DFT results

1. CdSbTl (space group Pnma), neutral Cd antisite on the Tl site, 24-atom host supercell: HSE06 density of states within about 0.4 eV of the Fermi level 0.149 states/eV per atom
2. MnTaTe2, neutral Mn-site vacancy in a sheet, 32-atom host supercell: HSE06 density of states within about 0.4 eV of the Fermi level 0.295 states/eV per atom, spin polarisation near the Fermi level -5.28 %, largest spin moment on one atom 3.436 μB
3. Ag3Co5 (space group P3m1), Au substitutional on Ag (site 2 of 3), 16.7% Au doping: HSE12 (remark: doubtful: the run may have ended in a false, metastable or unconverged electronic or spin state) density of states within about 0.4 eV of the Fermi level 0.265 states/eV per atom, spin polarisation near the Fermi level -19.50 %, net spin moment of the cell 21.21 μB, largest spin moment on one atom 2.373 μB
4. Fe9HfW2 (space group R-3m), neutral W-site vacancy, 36-atom host supercell: PBEsol density of states within about 0.4 eV of the Fermi level 1.218 states/eV per atom, spin polarisation near the Fermi level -4.16 %, net spin moment of the cell 29.73 μB, largest spin moment on one atom 1.587 μB
5. PtAgF4 (space group Fmmm), Rh substituting for Pt, 1 in 4: r2SCAN density of states within about 0.4 eV of the Fermi level 0.793 states/eV per atom, spin polarisation near the Fermi level -24.32 %, net spin moment of the cell 3.581 μB, largest spin moment on one atom 1.622 μB
6. SrZn3 (space group Pmmn), Mg substitutional on Zn (site 1 of 2), 8.33% Mg doping: PBEsol density of states within about 0.4 eV of the Fermi level 0.509 states/eV per atom
7. TaNb2Al (space group P4/mmm): PBEsol density of states within about 0.4 eV of the Fermi level 0.696 states/eV per atom
8. W2V2S7Se (space group P3m1), neutral V vacancy (next to 6 S), 36-atom cell: r²SCAN+D3(BJ) density of states within about 0.4 eV of the Fermi level 0.168 states/eV per atom, largest spin moment on one atom 0.956 μB
9. S3SeSnW (space group Pmm2), Ga substitutional on Sn (next to 6 S), 25% Ga doping: HSE03 density of states within about 0.4 eV of the Fermi level 0.319 states/eV per atom
10. Mg14MnY (space group P-6m2): PBEsol density of states within about 0.4 eV of the Fermi level 0.569 states/eV per atom, spin polarisation near the Fermi level -17.73 %, largest spin moment on one atom 4.010 μB
11. Au6CaGe2 (space group P4/mmm), Ga substitutional on Au (12-fold site), site fraction 1/24: PBEsol density of states within about 0.4 eV of the Fermi level 0.309 states/eV per atom
12. Ni2Si2Zr (space group I4/mmm), Sn substitutional on Si, site fraction 1/10: HSE06 density of states within about 0.4 eV of the Fermi level 0.375 states/eV per atom
13. F3PdTl (space group Pm-3m), neutral Tl-site vacancy, 40-atom host supercell: mTASK density of states within about 0.4 eV of the Fermi level 0.243 states/eV per atom
14. Au2CuPd5 (space group I4/mmm), Ag substitutional on Pd (next to 4 Au and 8 Pd), site fraction 1/20: HSE06 density of states within about 0.4 eV of the Fermi level 0.508 states/eV per atom
15. As3La8PSe4 (space group R-3m): LDA density of states within about 0.4 eV of the Fermi level 0.452 states/eV per atom
16. Ba6NiAu (space group P-31c): HSE06 density of states within about 0.4 eV of the Fermi level 0.755 states/eV per atom
17. MoNTa (space group P4/nmm), Li substitutional on Mo, 6.25% Li doping: N12 density of states within about 0.4 eV of the Fermi level 0.325 states/eV per atom
18. Ge4NiPd5Pt2Si4 (space group I4mm): PBEsol density of states within about 0.4 eV of the Fermi level 0.281 states/eV per atom, energy of mixing from PtNi3Ge2Si2 and PtPd3Ge2Si2 in the Pmm2 structure 12.61 meV/atom
19. AgCa2Cu4Ga3 (space group C222): r2SCAN density of states within about 0.4 eV of the Fermi level 0.416 states/eV per atom
20. TaCrGaC (space group P-3m1), Ge substituting for C (next to 6 Cr), 1 in 8: PBEsol density of states within about 0.4 eV of the Fermi level 0.652 states/eV per atom, spin polarisation near the Fermi level 1.45 %, net spin moment of the cell 0.744 μB, largest spin moment on one atom 0.366 μB
21. Ce2Co5Fe12 (space group R-3m): r2SCAN (remark: doubtful) density of states within about 0.4 eV of the Fermi level 1.019 states/eV per atom, spin polarisation near the Fermi level -69.18 %, largest spin moment on one atom 2.843 μB
22. Ba5Ca5Sr2 (space group C2/m), neutral Ca antisite on the Ba site (next to 2 Ba, 8 Ca and 4 Sr), 36-atom host supercell: PBEsol density of states within about 0.4 eV of the Fermi level 1.404 states/eV per atom
23. Fe2TiZr (space group P4/mmm), Nb substitutional on Ti, site fraction 1/8: r²SCAN+SOC density of states within about 0.4 eV of the Fermi level 0.646 states/eV per atom
24. D022 NbPd3 (space group I4/mmm), Si substituting for Pd (site 1 of 2), 6.67% Si: HSE06 density of states within about 0.4 eV of the Fermi level 0.424 states/eV per atom
25. Al4CuPdY2 (space group Amm2): PBEsol density of states within about 0.4 eV of the Fermi level 0.354 states/eV per atom
26. Sn3Ti5 (space group P63/mcm), As substitutional on Sn, 8.33% As doping: HSE06 density of states within about 0.4 eV of the Fermi level 0.527 states/eV per atom
27. AlC2Nb4Zn (space group P-6m2), O substitutional on C, site fraction 1/8: r2SCAN density of states within about 0.4 eV of the Fermi level 0.461 states/eV per atom
28. Al3CoCuRh (space group C2), Ni substitutional on Rh, site fraction 1/4: r2SCAN density of states within about 0.4 eV of the Fermi level 0.429 states/eV per atom
29. Pd2Zr (space group I4/mmm), neutral C in an interstitial position, 27-atom host supercell: PBEsol density of states within about 0.4 eV of the Fermi level 0.502 states/eV per atom
30. Cu3Sn (space group P63/mmc), Ga substitutional on Cu, site fraction 1/18: r2SCAN density of states within about 0.4 eV of the Fermi level 0.237 states/eV per atom
31. Al7GaSr2 (space group P-4m2): HSE06 density of states within about 0.4 eV of the Fermi level 0.211 states/eV per atom
32. Au6In (space group P4/mmm), Pb substitutional on In, site fraction 1/4: WC density of states within about 0.4 eV of the Fermi level 0.302 states/eV per atom